compound; symmetry; system; functional; remark; result
reaction IrCp(CO)* → Ir(CO)* + (Cp)* on Ir(100); -; -; harmonic transition-state theory on rev-vdW-DF2; this method missed its lab check on barriers; log10 of the backward rate constant in s⁻¹ (300 °C, per site at unit coverages) 0.8
β-Si3N4(0001) terminated with 6.0 NH2 and 6.0 NH groups per nm²; -; reaction N-H* + Sn(tBu)(NMe2)3 → N-Sn(tBu)(NMe2)2* + HNMe2 (first ligand exchange), 1.50 nm² cell; r²SCAN+rVV10; -; length of the new Sn-N bond in the product 2.04 Å
ordered Hf0.5Zr0.5O2; Pc; F–Ti complex (F_O–Ti_Hf), polar orthorhombic phase, Hf and Zr in alternate (001) planes, charge -1, spin 1, on the O site with 2 Hf and 1 Zr at a mean 2.11 Å, about C1 symmetry, nucleus: O with 1 Hf at 2.10 Å, 2 Zr at 2.13 to 2.18 Å and 1 Ti at 2.20 Å, 2.2 Å from the atom with the most spin; DD-PBE0 on HSE06 geometries; the sign means little, as η is near 1; quadrupole coupling eQVzz/h of ¹⁷O 0.92 MHz
Al vacancy near the interface of SiO2 on the polar faces of Al0.25Ga0.75N; -; 1.4 Å into the Al0.25Ga0.75N from interface 2, the N face, (000-1), of Al0.25Ga0.75N against SiO2, at a site bonded to 4 N; HSE06; "one site in one model; this method missed its lab check"; "vertical level above valence band of Al0.25Ga0.75N (charge -2 to -3) 3.95 eV; relaxation energy after the vertical transition (charge -2 to -3) 0.96 eV; vertical level above valence band of Al0.25Ga0.75N (charge -3 to -2) 2.17 eV; relaxation energy after the vertical transition (charge -3 to -2) 0.82 eV; mass-weighted displacement ΔQ between the charge states (-2/-3) 3.8 amu^½ Å"